DFT results

According to RPBE//r²SCAN+rVV10, the reaction O-H* + O-AlH2(NEtMe2)* → (O)2AlH(NEtMe2)* + H2 (later ligand exchange; following O-H* + AlH3(NEtMe2) → O-AlH2(NEtMe2)* + H2; the grafted Al is bonded to one O and one OH of the surface) on hydroxylated α-Al2O3(0001) (15.3 bridging OH nm⁻²) (lateral cell size 1.37 nm²) (remark: not checked against measurements; the product probably has a lower form) has a reaction energy ΔE with the products at infinite separation of -0.54 eV, a ΔE to the adsorbed products (before desorption) of -0.52 eV and a gaseous product desorption energy of -0.02 eV.